| Crystal | System | Method | Remark | Isotropic ⁷⁵As hyperfine coupling a [MHz] | Axial ⁷⁵As hyperfine coupling b (A∥ = a + 2b) [MHz] |
|---|---|---|---|---|---|
| gallium arsenide GaAs | nearest-neighbor S$_{As}$–O$_{As}$ pair, charge +1, spin 1/2, about Cs symmetry, nucleus: As with 4 Ga at 2.45 to 2.47 Å, 10.12 Å from the atom with the most spin | HSE06 hybrid DFT | this charge is never the stable one; the isotropic part lacks core polarization; in a test radical the isotropic part was over 25% off the all-electron value | 6.02 | 1.46 |